Calculations on a freestanding rutile-type TiO2 (P42/mnm) nanosheet with (110) faces and a thickness of 6 cation layers (2×1 in-plane supercell, bare slab, 2 N replacing O plus 1 O vacancy in a 38 Å² cell, dopants one cation layer below the surface) with PBEsol on r²SCAN+rVV10 geometries (remark: the same calculation in r2SCAN+rVV10 missed its lab check) yield a segregation energy E_seg relative to the slab center (negative = favorable) of 0.001 eV per N.
Calculations on gaseous LaCp2(SiH3)⁻ (doublet, anion of: bis(cyclopentadienyl)(silyl)lanthanum) with ωB97X-D3(BJ) yield a zero-point vibrational energy of 5.173 eV.
Calculations on the reaction O-H* + O-ZnCl* → (O)2Zn* + HCl (later ligand exchange; following O-H* + ZnCl2 → O-ZnCl* + HCl; the grafted Zn is bonded to one O and one OH of the surface) on hydroxylated wurtzite ZnO(0001), with 5.6 bridging OH per nm² (1.08 nm² cell) with HSE06-D3(BJ)//r²SCAN+rVV10 (remark: r2SCAN+rVV10 missed its lab check on barriers; the polar slab has an unscreened field; the saddle may be that of another motion) yield an activation energy E_a of 2.73 eV, a backward activation energy from the adsorbed product complex of 0.10 eV and an overall activation energy (maximum energy increase from any state to any later state, including desorption) of 3.07 eV.
With r2SCAN meta-GGA, we obtain for Si_Sb-Va_Sb in gallium antimonide (most stable configuration of each charge state) (remark: not checked against measurements) a relaxation volume in charge state 0 of -29.3 Å^3, a biaxial strain coefficient of the defect formation energy ((001) plane, tensile positive), lowest value over all orientations, charge state 0 of 80 meV/%, a maximum dE_f/dε over defect orientations for biaxial tensile strain in the (001) plane, charge state 0 of 171 meV/%, a lowest slope of formation energy vs. tensile strain among defect orientations, uniaxial stress along [110], charge 0 of 24 meV/% and a dE_f/dε for uniaxial stress ∥ [110] (ε > 0 in tension, q = 0, max. over orientations) of 142 meV/%.